## B5NAs4 (space group Imm2)
HSE06 hybrid DFT results
theoretical band gap: 1.04 eV

## K2BaTa2O7 (space group I4/mmm), on the lattice of K2SrTa2O7
HSE03 results
theoretical band gap: 3.24 eV